DFT results

1. monoclinic ZrO<sub>2</sub>, Si<sub>Zr</sub> defect, charge +1, spin 1/2, about C1 symmetry, nucleus: Zr with 7 O at 2.08 to 2.19 Å, 2.08 Å from the atom with the most spin: DD-PBE0 on HSE06 geometries (remark: the isotropic part lacks core polarization) ⁹¹Zr dipolar hyperfine term T (A∥ = a<sub>iso</sub> + 2T) 0.43 MHz
2. an O vacancy near the interface of monoclinic HfO2(001) on amorphous SiO2, 0.7 Å into the monoclinic HfO2 from interface 1, at a site bonded to 2 Hf: HSE06 hybrid DFT (remark: one site in one model) net spin moment of the cell at charge +1 1 Bohr magnetons, R<sub>min</sub>(Hf-Hf) across the vacancy (charge +1) 3.63 Å, maximum Hirshfeld spin moment on a single atom (Hf), charge state +1 0.38 Bohr magnetons